First-principles data

Compound  Space group  Case  Functional  Result
InAlPAs  P3m1, no. 156  +1% biaxial strain in the (0001) plane, other dimensions held  PBEsol  nearest-neighbor distance averaged over all atoms 2.449 Å; shortest bond length from In to its first coordination sphere 2.540 Å; d_max from In to its first coordination shell 2.646 Å
BiPd  Cmc21  +1% biaxial strain in the (001) plane, other dimensions held  PBE  nearest-neighbor distance averaged over all atoms 2.910 Å; shortest bond length from Pd to its first coordination sphere 2.893 Å; d_max from Pd to its first coordination shell 3.330 Å
NbSe2  -  free-standing 2D crystal, +3% uniaxial strain along a shortest lattice vector  PBE  nearest-neighbor distance averaged over all atoms 2.612 Å; out-of-plane distance between the outermost atoms 3.305 Å; shortest bond length from Se to its first coordination sphere 2.612 Å; d_max from Se to its first coordination shell 2.626 Å; in-plane strain perpendicular to the loading direction -0.544 %
NbMoSe3Te  P3m1  +2% biaxial strain in the (0001) plane, other dimensions held  r²SCAN+D3(BJ)  nearest-neighbor distance averaged over all atoms 2.613 Å; shortest bond length from Te to its first coordination sphere 2.790 Å; d_max from Te to its first coordination shell 2.790 Å
ZrMo2ReS8  P3m1, no. 156  +2.4% biaxial strain in the (0001) plane, other dimensions held  PBE+D3(BJ)  nearest-neighbor distance averaged over all atoms 2.455 Å; shortest bond length from Mo to its first coordination sphere 2.446 Å; d_max from Mo to its first coordination shell 2.449 Å
CrMn2GaN  P4/mmm, no. 123  -3% biaxial strain in the (001) plane, other dimensions held  LDA  nearest-neighbor distance averaged over all atoms 1.958 Å; shortest bond length from Cr to its first coordination sphere 1.801 Å; d_max from Cr to its first coordination shell 1.801 Å
SnSiO4  F222  -3% biaxial strain in the (001) plane, other dimensions held  PBE  nearest-neighbor distance averaged over all atoms 1.724 Å; shortest bond length from O to its first coordination sphere 1.605 Å; d_max from O to its first coordination shell 1.964 Å
ordered Ge0.5Si0.5O2  P63, no. 173  -3% biaxial strain in the (0001) plane, other dimensions held  PBE  nearest-neighbor distance averaged over all atoms 1.640 Å; shortest bond length from O to its first coordination sphere 1.607 Å; d_max from O to its first coordination shell 1.746 Å
AgAl  R-3m, no. 166  +2.4% biaxial strain in the (0001) plane, other dimensions held  PBEsol  nearest-neighbor distance averaged over all atoms 2.794 Å; shortest bond length from Ag to its first coordination sphere 2.794 Å; d_max from Ag to its first coordination shell 2.990 Å
In3GaSe4  Pm  -3.6% uniaxial strain along [100], other dimensions held  PBE+D3(BJ)  nearest-neighbor distance averaged over all atoms 2.568 Å; shortest bond length from Se to its first coordination sphere 2.459 Å; d_max from Se to its first coordination shell 2.648 Å
KScHf2O6  I-42m, no. 121  on the lattice of KScTi2O6  PBEsol  nearest-neighbor distance averaged over all atoms 2.041 Å; ⟨d_NN⟩ (Hf site, 6-fold coordination) 1.982 Å
alpha-WSi2  -  +2.4% uniaxial strain along [110], other dimensions held  PBEsol  nearest-neighbor distance averaged over all atoms 2.593 Å; shortest bond length from Si to its first coordination sphere 2.585 Å; d_max from Si to its first coordination shell 2.672 Å
ZrTiI8  C2  -1.5% biaxial strain in the (100) plane, other dimensions held  r²SCAN+D3(BJ)  nearest-neighbor distance averaged over all atoms 2.712 Å; shortest bond length from I to its first coordination sphere 2.573 Å; d_max from I to its first coordination shell 3.018 Å
CsRbSr2Cl6  Amm2, no. 38  +1% biaxial strain in the (001) plane, other dimensions held  r²SCAN  nearest-neighbor distance averaged over all atoms 3.000 Å; shortest bond length from Sr to its first coordination sphere 2.872 Å; d_max from Sr to its first coordination shell 2.935 Å
Ge2PBr  -  free-standing 2D crystal, +2.4% biaxial strain in its plane  PBE  nearest-neighbor distance averaged over all atoms 2.507 Å; out-of-plane distance between the outermost atoms 8.548 Å; shortest bond length from Ge to its first coordination sphere 2.426 Å; d_max from Ge to its first coordination shell 3.012 Å
SnSi5  P-3m1  on the lattice of GeSi5  PBEsol  nearest-neighbor distance averaged over all atoms 2.330 Å; ⟨d_NN⟩ (Sn site, 4-fold coordination) 2.470 Å
CsCuI3  C2221  on the lattice of CsCuBr3  PBEsol  nearest-neighbor distance averaged over all atoms 2.865 Å; mean first-shell distance ⟨R⟩ for the I site 2.668 Å
PdNi3Ge2Si2  Pm, no. 6  +2% biaxial strain in the (001) plane, other dimensions held  PBE  nearest-neighbor distance averaged over all atoms 2.370 Å; shortest bond length from Ge to its first coordination sphere 2.349 Å; d_max from Ge to its first coordination shell 2.844 Å
TiN  -  on the lattice of ScN  PBEsol  nearest-neighbor distance averaged over all atoms 2.232 Å; ⟨d_NN⟩ (Ti site, 6-fold coordination) 2.232 Å
In2Te3  -  free-standing 2D crystal, +2% biaxial strain in its plane  PBEsol  nearest-neighbor distance averaged over all atoms 2.923 Å; out-of-plane distance between the outermost atoms 6.878 Å; shortest bond length from Te to its first coordination sphere 2.869 Å; d_max from Te to its first coordination shell 3.140 Å
ZrCo2  Fd-3m, no. 227  on the lattice of TiCo2  PBEsol  nearest-neighbor distance averaged over all atoms 2.447 Å; ⟨d_NN⟩ (Zr site, 16-fold coordination) 2.743 Å
RuNi3Ge4  Pm, no. 6  +3.6% uniaxial strain along [001], other dimensions held  PBEsol  nearest-neighbor distance averaged over all atoms 2.385 Å; shortest bond length from Ni to its first coordination sphere 2.358 Å; d_max from Ni to its first coordination shell 2.938 Å
Ta2NiSe5  -  sheet, +1.5% biaxial strain in its plane  PBE  nearest-neighbor distance averaged over all atoms 2.485 Å; out-of-plane distance between the outermost atoms 4.297 Å; shortest bond length from Ta to its first coordination sphere 2.574 Å; d_max from Ta to its first coordination shell 2.852 Å
MoSSe  P-6m2, no. 187  +6.75% shear strain between [1-100] and [0001]  rev-vdW-DF2  nearest-neighbor distance averaged over all atoms 2.473 Å; shortest bond length from Se to its first coordination sphere 2.523 Å; d_max from Se to its first coordination shell 2.528 Å